r2SCAN gives tetragonal NbAgIn₂ (P4/mmm, tetragonal) a DOS at the Fermi level of 0.25 per eV per atom.

r2SCAN predicts that ZrRh2Zn (P4/mmm) has a DOS at the Fermi level of 0.15 per eV per atom.

r2SCAN gives Sc3Ag4 (I4/mmm) a DOS at the Fermi level of 0.43 per eV per atom.

r2SCAN predicts that orthorhombic Mg₂Ga (Pnma, orthorhombic) has a DOS at the Fermi level of 0.32 per eV per atom.